Calculated properties

Task: estimate the DFT-PBE result for hcp copper (uniaxially strained by +3% along [11-20], zero transverse strain) (remark: without LO-TO splitting).
Answer: maximum zone-center phonon frequency (no LO-TO splitting) 229 cm-1

Q: What does MACE-MPA-0 (machine-learned potential) give for ordered Ga<sub>0.25</sub>Al<sub>0.75</sub>Se in I-42m?
A: The cell volume per atom is 23.8 Å3/atom.

Q: What does DFT-PBEsol give for Cu2O in Pn-3m?
A: The a-axis lattice constant is 4.232 Å, the crystal density is 6.269 g/cm^3, the mean nearest-neighbor separation is 1.833 Å, the smallest first-neighbour distance of copper is 1.833 Å and the longest center-to-vertex distance in the Cu coordination polyhedron is 1.833 Å.
When it is measured, a = 4.27 Å (cuprite, 299 K) and the density is 6.1 g/cm³.

Q: What does DFT-PBEsol give for ordered GeS<sub>0.2</sub>Te<sub>0.8</sub> in Cm (ε<sub>biax</sub> = -1.2% in the (001) plane)?
A: The cell volume per atom is 24.3 Å3/atom.